* SrAgP (space group P6_3/mmc), lithium on the strontium site (Li_Sr), growth conditions giving the lowest defect formation energy: r2SCAN with HSE06 band edges defect formation energy at mid-gap 0.18 eV
* beta-strontium cyanamide (space group R-3m), phosphorus on the nitrogen site (P_N), growth conditions giving the lowest defect formation energy: r2SCAN with HSE06 band edges defect formation energy at mid-gap 1.82 eV
* Hf4FeCo (110) surface (space group I422), outermost layer a half layer of Hf, subsurface Hf: r²SCAN electron work function 3.43 eV
* Ga2TeSe2 (space group I4_1md), vacancy on the gallium sublattice (V_Ga): r2SCAN+rVV10 with HSE06 band edges number of singly occupied orbitals in the +1 charge state 0.00, number of singly occupied orbitals in the 0 charge state 1, number of singly occupied orbitals in the -1 charge state 0.00, number of singly occupied orbitals in the -2 charge state 1, number of singly occupied orbitals in the -3 charge state 0.00
* Ba2NF (space group R-3m), neutral vacancy on the barium sublattice (V_Ba), Ba-rich: r²SCAN change in total magnetic moment 0.0 Bohr magnetons
* Ag2CdSnSe3S (space group Cm), In on Cd's site: HSE donor level (+1/0) above Ev 0.81 eV, donor level (+1/0) below Ec 0.01 eV
* MnMoN2 (space group P6_3/mmc): r²SCAN net magnetization 0.00 Bohr magnetons per atom
* TiNb3O6 (space group R-3), vacancy on the oxygen sublattice (V_O), 18f (0.03, 0.21, 0.67): r2SCAN with HSE06 band edges PL FWHM (300 K, electron capture, initial charge +1) 0.33 eV
* Ta3ZnN (130) surface (space group Cmcm), outermost layer Zn, subsurface Ta: r²SCAN electron work function 4.36 eV
* BaGeOF4 (space group Pbcm), Al on Ge's site: r2SCAN with HSE06 band edges (remark: further charges may be stable) number of singly occupied orbitals in the 0 charge state 1, number of singly occupied orbitals in the -1 charge state 0.00
* Ba3W2O9 (space group R-3c), barium self-interstitial (Ba_i): HSE (remark: further charges may be stable) transition level (+2/0) above Ev 3.88 eV, transition level (+2/0) below Ec 1.13 eV
* hexagonal germania, yttrium–nitrogen defect pair (Y_Ge–N_O): PBE0 (remark: N_O–Y_Ge can rearrange into a lower defect; Y_Ge can rearrange into a lower defect) binding energy of the complex (N_O^0 + Y_Ge^0 → (N_O-Y_Ge)^0, positive if bound) 1.23 eV, binding energy of the complex (N_O^0 + Y_Ge^-1 → (N_O-Y_Ge)^-1, positive if bound) -0.47 eV, binding energy of the complex (N_O^-1 + Y_Ge^-1 → (N_O-Y_Ge)^-2, positive if bound) -0.59 eV
* YCu4Al8 (100) surface (space group I4/mmm), outermost layer a half layer of Al, subsurface YAl4: r²SCAN electron work function 4.07 eV
* iridium (space group Fm-3m), carbon interstitial migration, fcc: r²SCAN energy barrier for three-dimensional migration 1.54 eV
* MnNb2Se4 (space group C2/m), (40-1) surface, ending in half a plane of Se over half a plane of Mn, half a plane of Nb, half a plane of Se, half a plane of Se, half a plane of Nb, Se, half a plane of Mn, half a plane of Se and Nb: r²SCAN outward displacement of the outermost Se atoms relative to the slab centre -0.01 angstrom
* ErCu4Au (100) surface (space group F-43m), outermost layer a half layer of Au, subsurface 2 Cu: r²SCAN outward displacement of the outermost Au atoms relative to the slab centre -0.34 angstrom